DFT results

the gas-phase reaction Hf(CH3)2Cp2 + SiH(OSiH3)3 → HfH(CH3)Cp2 + Si(CH3)(OSiH3)3, second reactant: a molecular model of a hydride; surface modeled: silica
functional: transition-state theory with Eckart tunneling on PW6B95-D3(BJ)//ωB97X-D3(BJ)
remark: not checked against measurements
log10 of the rate constant in cm³ molecule⁻¹ s⁻¹ (100 °C, high-pressure limit): -25.4
log10 of the rate constant in cm³ molecule⁻¹ s⁻¹ (200 °C, high-pressure limit): -23.8
log10 of the rate constant in cm³ molecule⁻¹ s⁻¹ (300 °C, high-pressure limit): -22.7
log10 of the rate constant in cm³ molecule⁻¹ s⁻¹ (400 °C, high-pressure limit): -21.9

the gas-phase insertion Ta(CH3)3Cl2 + SiH2 → Ta(SiH2CH3)(CH3)2Cl2
functional: transition-state theory with Eckart tunneling on CCSD(T)//ωB97X-D3(BJ)
remark: the same calculation in ωB97M-V missed its lab check on rates; a lower saddle may exist; may be far slower at low pressure; its basis overbinds saddles with such heavy atoms, so the barrier is probably too low
log10 of the rate constant in cm³ molecule⁻¹ s⁻¹ (100 °C, high-pressure limit): -16.4
log10 of the rate constant in cm³ molecule⁻¹ s⁻¹ (200 °C, high-pressure limit): -15.7
log10 of the rate constant in cm³ molecule⁻¹ s⁻¹ (300 °C, high-pressure limit): -15.2
log10 of the rate constant in cm³ molecule⁻¹ s⁻¹ (400 °C, high-pressure limit): -14.8

the gas-phase ligand exchange SnCl4 + SiH2I2 → SnCl3I + SiH2ClI
functional: transition-state theory with Eckart tunneling on ωB97M-V//ωB97X-D3(BJ)
remark: not checked against measurements
log10 of the rate constant in cm³ molecule⁻¹ s⁻¹ (100 °C, high-pressure limit): -29.3
log10 of the rate constant in cm³ molecule⁻¹ s⁻¹ (200 °C, high-pressure limit): -26.2
log10 of the rate constant in cm³ molecule⁻¹ s⁻¹ (300 °C, high-pressure limit): -24.2
log10 of the rate constant in cm³ molecule⁻¹ s⁻¹ (400 °C, high-pressure limit): -22.8

the gas-phase reaction WCl5 + Si(OOH)(OSiH3)3 → W(OOSi(OSiH3)3)Cl4 + HCl, second reactant: a molecular model of a hydroperoxide; surface modeled: silica
functional: transition-state theory with Eckart tunneling on PW6B95-D3(BJ)//ωB97X-D3(BJ)
remark: not checked against measurements; strong spin-orbit coupling is left out
log10 of the rate constant in cm³ molecule⁻¹ s⁻¹ (100 °C, high-pressure limit): -17.2
log10 of the rate constant in cm³ molecule⁻¹ s⁻¹ (200 °C, high-pressure limit): -17.0
log10 of the rate constant in cm³ molecule⁻¹ s⁻¹ (300 °C, high-pressure limit): -16.9
log10 of the rate constant in cm³ molecule⁻¹ s⁻¹ (400 °C, high-pressure limit): -16.8

the gas-phase oxidative addition Mo(CO)5 + CH3CH2I → Mo(C2H5)I(CO)5
functional: transition-state theory with Eckart tunneling on PBE0-D3(BJ)//ωB97X-D3(BJ)
remark: the same calculation in ωB97M-V missed its lab check on rates; may be far slower at low pressure; backside and radical paths weren't searched
log10 of the rate constant in cm³ molecule⁻¹ s⁻¹ (100 °C, high-pressure limit): -23.1
log10 of the rate constant in cm³ molecule⁻¹ s⁻¹ (200 °C, high-pressure limit): -21.4
log10 of the rate constant in cm³ molecule⁻¹ s⁻¹ (300 °C, high-pressure limit): -20.2
log10 of the rate constant in cm³ molecule⁻¹ s⁻¹ (400 °C, high-pressure limit): -19.4

gas-phase reaction CH3C(O)OH + Si(OCH3)(OSiH3)3 → CH3OH + Si(OSiH3)3(OC(O)(CH3)), second reactant: a molecular model of a methoxy group; surface modeled: silica
functional: transition-state theory with Eckart tunneling on r²SCAN-D4//ωB97X-D3(BJ)
remark: not checked against measurements
log10 of the rate constant in cm³ molecule⁻¹ s⁻¹ (100 °C, high-pressure limit): -20.8
log10 of the rate constant in cm³ molecule⁻¹ s⁻¹ (200 °C, high-pressure limit): -20.1
log10 of the rate constant in cm³ molecule⁻¹ s⁻¹ (300 °C, high-pressure limit): -19.5
log10 of the rate constant in cm³ molecule⁻¹ s⁻¹ (400 °C, high-pressure limit): -19.1

gas-phase reaction Si(CH3)3(NHSi(CH3)3) + SiH3NHSiH3 → Si(CH3)3(N(SiH3)2) + Si(CH3)3(NH2), second reactant: a molecular model of an imide bridge; surface modeled: silicon nitride
functional: transition-state theory with Eckart tunneling on PBE0-D3(BJ)//ωB97X-D3(BJ)
remark: not checked against measurements
log10 of the rate constant in cm³ molecule⁻¹ s⁻¹ (100 °C, high-pressure limit): -35.7
log10 of the rate constant in cm³ molecule⁻¹ s⁻¹ (200 °C, high-pressure limit): -31.8
log10 of the rate constant in cm³ molecule⁻¹ s⁻¹ (300 °C, high-pressure limit): -29.2
log10 of the rate constant in cm³ molecule⁻¹ s⁻¹ (400 °C, high-pressure limit): -27.4

the gas-phase ligand exchange Pt(MeCp)(CH3)3 + Si2H6 → PtH(MeCp)(CH3)2 + CH3SiH2SiH3
functional: transition-state theory with Eckart tunneling on ωB97M-V//ωB97X-D3(BJ)
remark: not checked against measurements; part of the path wasn't followed, so the barrier may be higher
log10 of the rate constant in cm³ molecule⁻¹ s⁻¹ (100 °C, high-pressure limit): -35.6
log10 of the rate constant in cm³ molecule⁻¹ s⁻¹ (200 °C, high-pressure limit): -31.3
log10 of the rate constant in cm³ molecule⁻¹ s⁻¹ (300 °C, high-pressure limit): -28.5
log10 of the rate constant in cm³ molecule⁻¹ s⁻¹ (400 °C, high-pressure limit): -26.5

gas-phase reaction MoCl5 + SiH3NHSiH3 → Mo(N(SiH3)2)Cl4 + HCl, second reactant: a molecular model of an imide bridge; surface modeled: silicon nitride
functional: transition-state theory with Eckart tunneling on ωB97M-V//ωB97X-D3(BJ) (ωB97X-V for some structures)
remark: not checked against measurements
log10 of the rate constant in cm³ molecule⁻¹ s⁻¹ (100 °C, high-pressure limit): -21.1
log10 of the rate constant in cm³ molecule⁻¹ s⁻¹ (200 °C, high-pressure limit): -20.0
log10 of the rate constant in cm³ molecule⁻¹ s⁻¹ (300 °C, high-pressure limit): -19.2
log10 of the rate constant in cm³ molecule⁻¹ s⁻¹ (400 °C, high-pressure limit): -18.7

gas-phase reaction Hf(CH3)2Cp2 + Si(OH)2(OSiH3)2 → Hf(OSi(OH)(OSiH3)2)(CH3)Cp2 + CH4, second reactant: a molecular model of a geminal silanol; surface modeled: silica
functional: transition-state theory with Eckart tunneling on ωB97M-V//ωB97X-D3(BJ)
remark: not checked against measurements
log10 of the rate constant in cm³ molecule⁻¹ s⁻¹ (100 °C, high-pressure limit): -18.7
log10 of the rate constant in cm³ molecule⁻¹ s⁻¹ (200 °C, high-pressure limit): -18.6
log10 of the rate constant in cm³ molecule⁻¹ s⁻¹ (300 °C, high-pressure limit): -18.6
log10 of the rate constant in cm³ molecule⁻¹ s⁻¹ (400 °C, high-pressure limit): -18.5

the gas-phase protolysis Rh(CH2CHCH2)(CO)2 + CH3OH → Rh(CH3O)(CO)2 + CH3CHCH2
functional: transition-state theory with Eckart tunneling on PBE0-D3(BJ)//ωB97X-D3(BJ)
remark: the same calculation in ωB97M-V missed its lab check on rates
log10 of the rate constant in cm³ molecule⁻¹ s⁻¹ (100 °C, high-pressure limit): -22.7
log10 of the rate constant in cm³ molecule⁻¹ s⁻¹ (200 °C, high-pressure limit): -20.1
log10 of the rate constant in cm³ molecule⁻¹ s⁻¹ (300 °C, high-pressure limit): -19.0
log10 of the rate constant in cm³ molecule⁻¹ s⁻¹ (400 °C, high-pressure limit): -18.3

gas-phase reaction MoCl5 + SiF(OSiH3)3 → MoCl4F + SiCl(OSiH3)3, second reactant: a molecular model of a fluoride; surface modeled: silica
functional: transition-state theory with Eckart tunneling on PBE0-D3(BJ)//ωB97X-D3(BJ)
remark: not checked against measurements
log10 of the rate constant in cm³ molecule⁻¹ s⁻¹ (100 °C, high-pressure limit): -28.5
log10 of the rate constant in cm³ molecule⁻¹ s⁻¹ (200 °C, high-pressure limit): -26.0
log10 of the rate constant in cm³ molecule⁻¹ s⁻¹ (300 °C, high-pressure limit): -24.3
log10 of the rate constant in cm³ molecule⁻¹ s⁻¹ (400 °C, high-pressure limit): -23.1